Calculations on K$_{3}$MgIr$_{2}$O$_{9}$ (potassium magnesium iridium oxide) (P6$_{3}$/mmc) with r2SCAN meta-GGA yield a V$_{zz}$(Ir) of -14.8 ×10²¹ V/m² and a quadrupole asymmetry parameter for iridium of 0.15.

Calculations on Rb8Au2HgO (P-1) with r2SCAN meta-GGA yield a V$_{zz}$(Au) of -13.6 ×10²¹ V/m², a quadrupole asymmetry parameter for gold of 0.24, an Au quadrupolar coupling magnitude of 180 MHz, a highest NQR transition frequency for Au of 90.9 MHz, a V$_{zz}$(Hg) of 24.3 ×10²¹ V/m² and a quadrupole asymmetry parameter for mercury of 0.86.